With r2SCAN, we obtain for triclinic Zn3Cd3B2P2O14 (space group P1) a formation energy referenced to the Cm phases of Zn3BPO7 and Cd3BPO7 of 0.080 meV atom⁻¹.